Calculated properties

When tetragonal YNbSi (No. 129) is calculated with PET-OMat-S (machine-learned potential), the cell volume per atom is 21 Å³/atom.
We ran DFT-HSE06 on orthorhombic NbRuIrCo (No. 47) (biaxial ε_∥ = +1.6%, (001) plane) and found that its cell volume per atom is 14 Å³/atom.
When Al2S2Se (I41md) is calculated with DFT-PBEsol, the static refractive index n(0) averaged over directions is 2.216 and the signed birefringence (n_ε − n_ω) is -0.057.
When orthorhombic Ca₂ZnO₃ (No. 62) is calculated with DFT-r2SCAN, the m_e* is 0.39 m₀.
We ran PET-OMat-S (machine-learned potential) on orthorhombic LaGaSe₂ (No. 26) and found that its Hill shear modulus is 32.41 GPa, its E_Hill is 81.51 GPa, its polycrystalline Poisson's ratio ν (Hill average) is 0.257, its longitudinal wave velocity of the polycrystalline aggregate is 4.059 km/s, its speed of sound (shear waves, polycrystal) is 2.320 km/s and its Θ_D (elastic) is 261.5 K.
We ran DFT-HSE06 on orthorhombic Ti₂LiAl₃ (No. 65) and found that its electronic density of states near the Fermi level (within about 0.2 eV) is 0.285 states/eV per atom.
We ran PET-OMAD-S (machine-learned potential) on In3GaAlSb5 (R3m) and found that its cell volume per atom is 32 Å³/atom.
We ran DFT-r2SCAN on tetragonal Ba₂BeN₂ (No. 139) (under uniaxial strain of -1.5% in the [100] direction) (remark: doubtful) and found that its mean electronic dielectric constant ε_∞ is 5.765 and its static refractive index n(0) averaged over directions is 2.401.
We ran DFT-HSE06 on In2CdF4 (I4/mmm) (+3.6% biaxial strain in the (001) plane, other dimensions held) and found that its calculated energy gap is 1.8 eV.
We ran LDA (VWN) on orthorhombic Zr₂Pd₂LiAg (No. 38) and found that its electronic density of states near the Fermi level (within about 0.2 eV) is 0.572 states/eV per atom.
We ran rSCAN on Cd2SPo (I-42d) and found that its cell volume per atom is 31 Å³/atom.
We ran DFT-PBEsol on tetragonal Mn₃FeNi₂ (No. 123) (biaxial ε_∥ = -3%, (110) plane) and found that its net magnetization is 1.9 μ_B/atom.